DFT results

compound & symmetry & theory & stiffness matrix element C$_{11}$ [GPa] & stiffness matrix element C$_{12}$ [GPa] & stiffness matrix element C$_{13}$ [GPa] & stiffness matrix element C$_{33}$ [GPa] & stiffness matrix element C$_{44}$ [GPa] & stiffness matrix element C$_{14}$ [GPa] \\
\hline
BaSrNi2P2 & P-3m1 & DFT-r2SCAN & 145 & 64.0 & 42.9 & 131 & 37.5 & 2.6 \\